Simulation summary

| crystal | space group | case | method | average displacement of first-nearest-neighbor atoms away from the defect site [Å] | maximum host-atom displacement Δr_max [Å] |
|---|---|---|---|---|---|
| Hf-Zn-Ga compound HfZnGa6 | P4/mmm, #123 | neutral hafnium-site vacancy (V_Hf), 32 atoms/cell | PBEsol | -0.097 | 0.150 |
| ZnAl4GeN6 | Cm, #8 | neutral zinc antisite on the aluminum site (Zn_Al) (site 2 of 2), 36 atoms/cell | r²SCAN | 0.104 | 0.123 |
| AuAg8In3 | P3m1 | neutral Au-on-Ag antisite (site 7 of 8), 48-atom cell | r²SCAN | -0.004 | 0.016 |
| Mg-Au-In compound Mg3Au12In | P4/mmm, #123 | neutral gold antisite on the magnesium site (Au_Mg) (site 1 of 2), 32 atoms/cell | r²SCAN | 0.020 | 0.031 |
| Ti2WNi | Fm-3m | neutral Ti vacancy, 32-atom cell | r²SCAN | -0.064 | 0.153 |
| Mg2GaAl3O8 | R3m | neutral Al-on-Mg antisite (6-fold site), 56-atom cell | r²SCAN | -0.116 | 0.127 |
| Ti-Nb-Mo compound Ti2NbMo5 | I4/mmm, #139 | neutral niobium antisite on the molybdenum site (Nb_Mo) (next to 8 Mo), 32 atoms/cell | r²SCAN | 0.032 | 0.032 |
| lithium osmium hydride (Li4OsH6) | R-3c, #167 | neutral osmium antisite on the lithium site (Os_Li) (6-fold site), 44 atoms/cell | r²SCAN | -0.190 | 0.208 |
| LaIr2GeP | P4/nmm | neutral Ir vacancy (5-fold site), 30-atom cell | r²SCAN | -0.012 | 0.151 |
| Sc-Pd-Ag-Ga compound ScPd2AgGa2 | P-3m1, #164 | neutral palladium-site vacancy (V_Pd), 36 atoms/cell | r²SCAN | -0.023 | 0.131 |
| Ta-Ru compound Ta3Ru | Fm-3m, #225 | neutral tantalum antisite on the ruthenium site (Ta_Ru), 32 atoms/cell | r²SCAN | 0.049 | 0.049 |
| Si8CGe7 | Cm | neutral Ge-on-Si antisite (site 3 of 6), 32-atom cell | r²SCAN | 0.034 | 0.046 |